First-principles data

indium-doped diamond (Fd-3m, 1.56% of C sites substituted, 2.8×10²¹ cm⁻³), periodic neutral impurities, r2SCAN lattice of the undoped host, spin-orbit coupling neglected; LAK on r²SCAN geometries (remark: not checked against measurements); total magnetization per dopant atom: 0.99 Bohr magnetons; local magnetic moment of In: 0.21 Bohr magnetons; magnetic moment on the atoms neighboring In: 0.38 Bohr magnetons
2H-MoTe2 (P63/mmc) with a substitutional Tc_Mo density of 5.4×10²⁰ cm⁻³ (4.17% of the Mo sublattice), no SOC, bulk layered, periodic neutral dopants at the undoped r2SCAN+rVV10 lattice constants, mm2 site; r²SCAN on r²SCAN+rVV10 geometries (remark: not checked against measurements; another form is close in energy, and other methods may prefer it); total magnetization per dopant atom: 1 Bohr magnetons; local magnetic moment of Tc: 0.53 Bohr magnetons; magnetic moment on the atoms neighboring Tc: 0.01 Bohr magnetons
HfS2 (P-3m1) with Re on 11.1% of the Hf sites (1.7×10²¹ cm⁻³), bulk layered crystal, periodic array of neutral dopants, at the undoped r2SCAN+rVV10 lattice, no spin-orbit coupling; LAK on r²SCAN+rVV10 geometries (remark: not checked against measurements); total magnetization per dopant atom: 3 Bohr magnetons; local magnetic moment of Re: 2.33 Bohr magnetons; magnetic moment on the atoms neighboring Re: 0.17 Bohr magnetons
γ-InSe (R3m) doped with Br on 6.25% of the Se sites (1.1×10²¹ cm⁻³), bulk layered crystal, ordered array of neutral dopants, site bonded to 3 In in the upper half of its layer (along z), undoped r2SCAN+rVV10 lattice, site symmetry 3m, no SOC; r²SCAN on r²SCAN+rVV10 geometries (remark: not checked against measurements; another form is close in energy, and other methods may prefer it; its carriers are neither clearly free nor bound); total magnetization per dopant atom: 0.88 Bohr magnetons; local magnetic moment of Br: 0.04 Bohr magnetons; magnetic moment on the atoms neighboring Br: 0.16 Bohr magnetons
2H-MoSe2 (P63/mmc) with a substitutional Br_Se density of 6.7×10²⁰ cm⁻³ (2.08% of the Se sublattice), bulk, neutral dopants in a periodic supercell, pristine r2SCAN+rVV10 lattice constants, 3m site symmetry; r²SCAN+rVV10 (remark: not checked against measurements; the moment in the relaxation may come from a coarse k-mesh); total magnetization per dopant atom: 0.32 Bohr magnetons
2H polytype of MoTe2 (P63/mmc) with rhenium replacing 12.5% of the molybdenum (1.6×10²¹ dopant atoms per cm³), no SOC, bulk layered, periodic neutral dopants at the undoped r2SCAN+rVV10 lattice constants, mm2 site; TASK on r²SCAN+rVV10 geometries (remark: not checked against measurements; another form is close in energy, and other methods may prefer it); total magnetization per dopant atom: 0.99 Bohr magnetons; local magnetic moment of Re: 0.54 Bohr magnetons; magnetic moment on the atoms neighboring Re: -0.12 Bohr magnetons